Calculated properties

TiRu (Pm3̄m, cubic), K_Ru | optB86b-vdW on r²SCAN geometries (remark: not checked against measurements) | solution energy of K relative to bulk K and bulk Ru 7.18 eV
tetragonal strontium titanium oxide, Co_Ti, charge -2, spin 3/2, about Ci symmetry, nucleus: Co with 6 O at 2.05 Å, part of the defect and with the most spin | HSE06 (remark: transition-metal guests' couplings missed their lab check; some of the distortion may be the host's own; the orbital term is left out, and may be large) | A_iso(⁵⁹Co) -170 MHz | axial hyperfine interaction constant b for Co-59 (A∥ = a + 2b) 30.6 MHz
reaction Rh(EtCp)(chd)* → Rh(cyclo[C(CHCH3)CHCHCHCH])(chd)* + H* on Rh(211) precovered with 7.9 NH per nm², 1.78 nm² cell, chd: 1,3-cyclohexadiene | harmonic transition-state theory on optB88-vdW//rev-vdW-DF2 (remark: the same calculation in rev-vdW-DF2 missed its lab check on clean surfaces' barriers; may be too fast, as any rise to the separated fragments isn't counted) | log10(k1/s⁻¹), forward step, T = 200 °C -2.2 | log10(k1/s⁻¹), forward step, T = 300 °C 0.3 | log10(k1/s⁻¹), forward step, T = 400 °C 2.1 | log10 γ (reaction probability per gas-phase collision with the surface, no blocking by the layer, 300 °C) -7.4
SiO₂(101) surface in the α-cristobalite phase with a silanol number of 4.9 OH/nm² (single silanols), etch step (*O)SiF3 + HCl(g) + NH3(g) → *OH + NH3(g) + SiClF3(g) (HCl breaking the last Si-O back bond, with NH3 as the proton's relay; once the site has reacted with 2 HF), 1.63 nm² cell | rev-vdW-DF2//r²SCAN+rVV10 (remark: not checked against measurements; a better way to the gas may need less) | total desorption energy of the two gaseous products 1.08 eV